Simulation summary

r2SCAN+rVV10 run on potassium mercury bromide (K2Hg2Br5) in C2/m finished: zz component of the Hg electric-field-gradient tensor in its principal axis system = 23.2 ×10²¹ V/m², EFG asymmetry (Hg) = 0.54
r2SCAN+rVV10 with HSE06 band edges run on hexagonal NbN(10-11)/PbI2(0001) [4H polytype] contact (remark: this method failed a lab check: a barrier's change between two metals on one substrate) finished: Schottky barrier Φ_n = 0.35 eV
r2SCAN+rVV10 run on barium samarium uranium sulfide (Ba2SmUS6) in P21/c (remark: 4f levels left out) finished: ΔE_f with SOC = -2.226 eV atom⁻¹
DFT (r2SCAN) run on Sc-Ir-In-Sn compound Sc3IrIn3Sn2 in P-62m finished: Ir quadrupolar coupling constant C_Q (absolute value) = 89.3 MHz, frequency of the uppermost Ir NQR line = 44.6 MHz
HSE06 + SOC run on ordered CuIn0.5Ga0.5Se2 in I-42m, free holes finished: thermopower at 900 K for a doping level of 1e+18 cm⁻³ = 490 μV/K, thermopower at 900 K for a doping level of 1e+19 cm⁻³ = 487 μV/K, thermopower at 900 K for a doping level of 1e+20 cm⁻³ = 299 μV/K, thermopower at 900 K for a doping level of 1e+21 cm⁻³ = 142 μV/K
r2SCAN + SOC run on SrGeSe2 in Pmc21 (remark: The undoped crystal's own electrons and holes change the coefficient by 10 μV/K or more up to 10¹⁸ per cm³ at 900 K, and the second set's often at heavier doping and lower temperature too. Those values hang on the gap, and on giving electrons and holes the same relaxation time. r2SCAN usually makes a gap too narrow. HSE06 gives these bands a gap of 1.07 eV) finished: intrinsic S_aa(600 K) = 4 μV/K
r2SCAN + SOC run on chromium tantalum sulfide (CrTaS4) in P2/m finished: orbital magnetic moment of chromium with spins along [1 0 0.48] = -0.013 Bohr magnetons, Cr orbital magnetic moment (spin quantization axis along b) = -0.014 Bohr magnetons
HSE06 + SOC run on calcium yttrium copper sulfide (CaYCuS3) in Cmcm, free holes finished: thermopower at 300 K for a doping level of 1e+18 cm⁻³ = 513 μV/K, thermopower at 300 K for a doping level of 1e+19 cm⁻³ = 318 μV/K, thermopower at 300 K for a doping level of 1e+20 cm⁻³ = 152 μV/K, thermopower at 300 K for a doping level of 1e+21 cm⁻³ = 64 μV/K
r2SCAN with HSE06 band edges run on Ta2O3(TeO3)2 in P21/c, titanium substituting for tantalum, Wyckoff position 4e (0.37, 0.0, 0.6), at the chemical potential limit most favorable to the defect finished: defect formation energy ΔH_D,q (q = +2, E_F = E_V) = -0.13 eV
DFT (r2SCAN) run on ordered K0.5Na1.5AuAs in Pm finished: zz component of the Au electric-field-gradient tensor in its principal axis system = -47.0 ×10²¹ V/m², EFG asymmetry (Au) = 0.44
DFT (r2SCAN) run on holmium nickel germanide (HoNi2Ge2) in I4/mmm finished: CIE a* = 2
r2SCAN+rVV10 with HSE06 band edges run on Ca3SiO(100) on top of PbCl2(100) (remark: this method missed its lab check) finished: conduction band offset ΔE_c (positive if lower in PbCl2) = 0.39 eV
DFT (r2SCAN) run on Nb-Pd-Pt compound Nb2Pd8Pt in C2/m finished: zz component of the Pt electric-field-gradient tensor in its principal axis system = -21.5 ×10²¹ V/m², EFG asymmetry (Pt) = 0.35
DFT (r2SCAN) run on ordered BaAu3Sn0.5Si0.5 in R-3m finished: Au quadrupolar coupling constant C_Q (absolute value) = 242 MHz, frequency of the uppermost Au NQR line = 121 MHz
r2SCAN+rVV10 run on SiO2(101) [I-42d] grown on NiTiO3(0001) finished: W_sep = 1.06 J/m^2, interface dipole = 2.45 eV
r2SCAN + SOC run on Ti-Fe-Al compound Ti2FeAl2 in I41/amd finished: magnetocrystalline anisotropy constant = -0.011 MJ/m³, MAE = -0.0052 meV per magnetic atom
r2SCAN+rVV10 run on lithium cerium europium selenide (LiCeEuSe3) in Cmcm finished: 4p orbital population per Se atom (occupied states) = 4.7, selenium 4p band centre (filled states only, valence band top at zero) = -3.28 eV
r2SCAN + SOC run on W2Ni3Si Laves phase finished: tungsten orbital moment m_orb for S ∥ c = -0.016 Bohr magnetons
r2SCAN + SOC run on Y-Ti-Fe compound YTi3Fe8 in R3m finished: magnetocrystalline anisotropy constant = -0.0019 MJ/m³, MAE = -0.0002 meV per magnetic atom
DFT (r2SCAN) run on lanthanum platinum boride (LaPt4B) in P6/mmm finished: zz component of the B electric-field-gradient tensor in its principal axis system = -0.32 ×10²¹ V/m², B quadrupolar coupling constant C_Q (absolute value) = 0.312 MHz, frequency of the uppermost B NQR line = 0.156 MHz
r2SCAN + SOC run on barium strontium titanium selenide (BaSrTiSe4) in P21/m, electron carriers finished: (S²σ/τ)_max at T = 900 K = 16 ×10¹⁰ W/(m K² s)
r2SCAN + SOC run on rubidium gadolinium scandium sulfide (Rb2GdScS4) in P-3m1 finished: magnetocrystalline anisotropy constant = 0.0058 MJ/m³, MAE = 0.0075 meV per magnetic atom
r2SCAN with HSE06 band edges run on cadmium cyanamide in R-3m, cadmium-on-nitrogen antisite (remark: further charges may be stable) finished: transition level ε(1-/2-) measured from the VBM = 3.51 eV, transition level ε(1-/2-) measured down from the CBM = 0.12 eV, transition level ε(2-/3-) measured from the VBM = 3.57 eV, transition level ε(2-/3-) measured down from the CBM = 0.06 eV
hybrid DFT (HSE06) run on Pb3ZrTi2O9 in Pmm2, Ti vacancy finished: transition level ε(0/4-) measured from the VBM = 0.70 eV, transition level ε(0/4-) measured down from the CBM = 2.69 eV